DFT results

According to r²SCAN+rVV10, AuInTe2 (gold indium telluride) [#49] has a formation energy of -0.3 eV/atom. According to r²SCAN+rVV10, Cs2Pd2NpTe4 (cesium palladium neptunium telluride) [#12] has an absolute value of eQV_zz/h at the palladium nucleus of 132 MHz and a highest Pd NQR frequency of 35.6 MHz. At the r²SCAN level, Ag2 Cd1 S2 Se2 Si1 [#5] shows a conduction-band effective mass along b of 0.17 m0, an electron m* at 10° relative to the c axis of 0.18 m0 and a me* (10° from a*) of 0.21 m0. According to r²SCAN, Er2YbS4 (erbium ytterbium sulfide) [#62] (remark: 4f levels left out) has a DOS at the Fermi level (SOC included) of 0.74 per eV per atom. At the r²SCAN level, Y3Si2 (yttrium silicide) [#127] shows a logarithmic volume derivative of the magnetic moment of 0.68 and a bulk modulus B of 78.8 GPa. According to r²SCAN+rVV10, C4H16N2O8S2Zn [C2/m] has an incompressibility of 20 GPa. At the r²SCAN level, CaSiTeO6 [P312] shows a ΔE(VB1–VB2) of 0.02 eV. At the r²SCAN+U level, NaNiCo2F8 (sodium nickel cobalt fluoride) [#65] shows an energy above the convex hull of 28 meV atom⁻¹ and a volumetric mass density of 4.16 g/cc.